Simulation summary

Crystal & Symmetry & Case & Method & Result & experiment \\
\hline
tetragonal Ru2SrSiP & I4mm & Co substituting for Ru (CoRu), sublattice concentration 1/10 & DFT (PBEsol) & length of lattice vector a 4.092 Å; cell parameter along the c axis 10.23 Å; mean dopant–neighbour distance over the 4 closest atoms 2.289 Å; relative variation of the volume per atom -0.886 % & - \\
RuRh2Ga3 & P-3m1 & - & DFT (r2SCAN) & length of lattice vector a 4.237 Å; cell parameter along the c axis 10.39 Å; mass density 10.61 g cm⁻³; average nearest-neighbor distance 2.576 Å; separation of the closest pair of atoms 2.559 Å & - \\
chalcopyrite cadmium tin arsenide & - & - & DFT (r2SCAN) & length of lattice vector a 6.155 Å; cell parameter along the c axis 12.00 Å & a = 6.092 Å (chalcopyrite, X-ray diffraction) \\
Y2IrNi3Ga4 & P-4m2 & - & DFT (PBEsol) & length of lattice vector a 4.017 Å; cell parameter along the c axis 9.972 Å & - \\
In5NAs4 & Imm2 & Fe substituting for In (next to 2 N), 1 in 15 & DFT (r2SCAN) & length of lattice vector a 4.125 Å; lattice parameter b 20.93 Å; cell parameter along the c axis 5.773 Å; mean dopant–neighbour distance over the 2 closest atoms 2.071 Å; relative variation of the volume per atom -1.728 % & - \\
orthorhombic ReSnS4 & Pmma & - & r²SCAN+rVV10 & length of lattice vector a 9.553 Å; lattice parameter b 3.131 Å; cell parameter along the c axis 8.129 Å; mass density 5.916 g cm⁻³; average nearest-neighbor distance 2.308 Å; mean interlayer distance 8.130 Å & - \\
Pt4S4SeTe3 & Cm & Br substituting for S (site 1 of 3), 1 in 12 & DFT (PBEsol) & length of lattice vector a 10.26 Å; lattice parameter b 7.547 Å; cell parameter along the c axis 8.252 Å; mean dopant–neighbour distance over the 3 closest atoms 2.671 Å; relative variation of the volume per atom 0.950 % & - \\
monoclinic Ag5Au7 & C2/m & Zn substituting for Ag (ZnAg) (next to 5 Ag and 7 Au), sublattice concentration 1/15 & DFT (r2SCAN) & length of lattice vector a 5.027 Å; lattice parameter b 8.721 Å; cell parameter along the c axis 9.627 Å; mean dopant–neighbour distance over the 12 closest atoms 2.873 Å; relative variation of the volume per atom -0.410 % & - \\
tetragonal Nb8Ta & I4/mmm & - & DFT (r2SCAN) & length of lattice vector a 9.914 Å; cell parameter along the c axis 3.299 Å & - \\
monoclinic ZrSrGe2O7 & C2 & Ga substituting for Ge (GaGe), sublattice concentration 1/6 & hybrid DFT (HSE06) & length of lattice vector a 7.197 Å; lattice parameter b 8.999 Å; cell parameter along the c axis 4.879 Å; mean dopant–neighbour distance over the 4 closest atoms 1.838 Å; relative variation of the volume per atom 1.293 % & - \\
ordered Zr0.25Ti0.75Se2 & - & Al substituting for Ti (AlTi) in a sheet, sublattice concentration 1/9 & DFT (r2SCAN) & length of lattice vector a 7.244 Å; height difference Δz between the highest and lowest atoms 3.110 Å; mean dopant–neighbour distance over the 6 closest atoms 2.577 Å; areal strain based on area per atom -0.296 % & - \\
rhombohedral InCd2SbO6 & R3 & Zn substituting for Cd (ZnCd) (3-fold site), sublattice concentration 1/6 & DFT (r2SCAN) & length of lattice vector a 5.506 Å; cell parameter along the c axis 14.20 Å; mean dopant–neighbour distance over the 3 closest atoms 2.058 Å; relative variation of the volume per atom -1.339 % & - \\
monoclinic Bi2Sr2O5 & P21/m & Zr substituting for Bi (ZrBi) (site 1 of 2), sublattice concentration 1/8 & DFT (r2SCAN) & length of lattice vector a 7.305 Å; lattice parameter b 6.154 Å; cell parameter along the c axis 7.732 Å; mean dopant–neighbour distance over the 3 closest atoms 1.981 Å; relative variation of the volume per atom -1.781 % & - \\
orthorhombic PdPt3Ca2Si4 & C222 & Ge substituting for Si (GeSi) (site 2 of 3), sublattice concentration 1/12 & DFT (r2SCAN) & length of lattice vector a 5.930 Å; lattice parameter b 5.949 Å; cell parameter along the c axis 9.911 Å; mean dopant–neighbour distance over the 4 closest atoms 2.504 Å; relative variation of the volume per atom 0.675 % & - \\
TaCr2 & Fd-3m & Na substituting for Ta, 1 in 8 & DFT (r2SCAN) & length of lattice vector a 6.886 Å; mean dopant–neighbour distance over the 16 closest atoms 2.882 Å; relative variation of the volume per atom 0.145 % & - \\
orthorhombic VMgO3 & Cmcm & - & hybrid DFT (HSE06) & length of lattice vector a 5.257 Å; lattice parameter b 10.08 Å; cell parameter along the c axis 5.217 Å; mass density 2.962 g cm⁻³; average nearest-neighbor distance 1.817 Å; separation of the closest pair of atoms 1.633 Å & - \\
Y3PSb2 & Fmmm & - & DFT (r2SCAN) & length of lattice vector a 6.052 Å; lattice parameter b 6.053 Å; cell parameter along the c axis 18.07 Å; mass density 5.429 g cm⁻³; average nearest-neighbor distance 2.927 Å; average bond length from P to its 6 closest atoms 2.959 Å & - \\
rhombohedral CuNiLa2O6 & R-3 & - & DFT (r2SCAN) & length of lattice vector a 5.459 Å; cell parameter along the c axis 13.13 Å; mass density 7.293 g cm⁻³; average nearest-neighbor distance 2.019 Å; separation of the closest pair of atoms 1.894 Å & - \\
spinel nickel germanate & - & P substituting for O (PO), sublattice concentration 1/32 & DFT (r2SCAN) & length of lattice vector a 8.282 Å; average distance from the impurity site to its closest neighbour 2.137 Å; relative variation of the volume per atom 2.191 % & - \\
Sn5Ge5Si6 & P1 & - & DFT (r2SCAN) & length of lattice vector a 4.129 Å; lattice parameter b 7.204 Å; cell parameter along the c axis 14.17 Å & - \\
trigonal BaKSb & P31m & Te substituting for Sb (TeSb) (next to 3 Ba and 6 K), sublattice concentration 1/18 & DFT (r2SCAN) & length of lattice vector a 9.025 Å; cell parameter along the c axis 5.228 Å; mean dopant–neighbour distance over the 9 closest atoms 3.575 Å; relative variation of the volume per atom -0.016 % & - \\
orthorhombic ordered HgS0.5Se0.25Te0.25 & Pmm2 & - & DFT (r2SCAN) & length of lattice vector a 4.352 Å; lattice parameter b 8.711 Å; cell parameter along the c axis 6.144 Å & - \\
ZrTaCoSi2 & I-4m2 & - & DFT (PBEsol) & length of lattice vector a 3.768 Å; cell parameter along the c axis 10.93 Å; mass density 8.288 g cm⁻³; average nearest-neighbor distance 2.485 Å; separation of the closest pair of atoms 2.300 Å & - \\
hexagonal magnesium boron nitride & - & As substituting for B (AsB), sublattice concentration 1/8 & DFT (r2SCAN) & length of lattice vector a 3.552 Å; cell parameter along the c axis 16.13 Å; mean dopant–neighbour distance over the 2 closest atoms 1.748 Å; relative variation of the volume per atom 1.566 % & - \\
monoclinic BiKO2 & C2/c & Pb substituting for Bi (PbBi), sublattice concentration 1/8 & DFT (r2SCAN) & length of lattice vector a 7.853 Å; lattice parameter b 7.931 Å; cell parameter along the c axis 5.994 Å; mean dopant–neighbour distance over the 4 closest atoms 2.250 Å; relative variation of the volume per atom -0.011 % & - \\
tetragonal In2CuAsSe2 & I-4m2 & - & DFT (r2SCAN) & length of lattice vector a 4.209 Å; cell parameter along the c axis 17.53 Å; mass density 5.624 g cm⁻³; average nearest-neighbor distance 2.530 Å; separation of the closest pair of atoms 2.440 Å & - \\
orthorhombic ordered AlP0.75As0.125Sb0.125 & Amm2 & - & DFT (r2SCAN) & length of lattice vector a 7.903 Å; lattice parameter b 7.907 Å; cell parameter along the c axis 11.17 Å & - \\
hexagonal Tl3CO3F & P63/m & Hg substituting for Tl (HgTl), sublattice concentration 1/12 & DFT (PBEsol) & length of lattice vector a 7.471 Å; cell parameter along the c axis 5.949 Å; mean dopant–neighbour distance over the 8 closest atoms 3.010 Å; relative variation of the volume per atom -0.212 % & - \\
monoclinic In2F3 & C2/m & - & hybrid DFT (HSE06) & length of lattice vector a 15.68 Å; lattice parameter b 4.312 Å; cell parameter along the c axis 6.000 Å; mass density 5.084 g cm⁻³; average nearest-neighbor distance 2.227 Å; β angle of the conventional unit cell 112.6 ° & - \\
rhombohedral SnMnY2O6 & R3 & Pb substituting for Y (PbY) (site 2 of 2), sublattice concentration 1/8 & DFT (r2SCAN) & length of lattice vector a 5.596 Å; cell parameter along the c axis 14.28 Å; mean dopant–neighbour distance over the 6 closest atoms 2.545 Å; relative variation of the volume per atom -1.233 % & - \\
tetragonal FeMg2O4 & I41/amd & - & DFT (PBEsol) & length of lattice vector a 5.875 Å; cell parameter along the c axis 8.315 Å & - \\
MgTiF6 & Fm-3m & Ca substituting for Mg, 1 in 8 & DFT (r2SCAN) & length of lattice vector a 7.643 Å; mean dopant–neighbour distance over the 6 closest atoms 2.202 Å; relative variation of the volume per atom -1.726 % & - \\